{"compound": "BN", "space_group": "F-43m", "system": "O on N's site next to a vacancy of B, charge +1, spin 3/2, about C3v symmetry, nucleus: O with 3 B at 1.55 Å, part of the defect, 2.81 Å from the atom with the most spin", "method": "HSE06", "remark": "a state with opposed spins is lower; not HSE06's ground state", "isotropic ¹⁷O hyperfine coupling a [MHz]": -9.14, "axial ¹⁷O hyperfine coupling b (A∥ = a + 2b) [MHz]": -3.15, "quadrupole coupling eQVzz/h of ¹⁷O [MHz]": 6.34, "field-gradient asymmetry η": 0.00, "net spin on the atom (in its Voronoi cell) [electrons]": 0.057, "net s spin on the atom (in its PAW sphere) [electrons]": 0.004}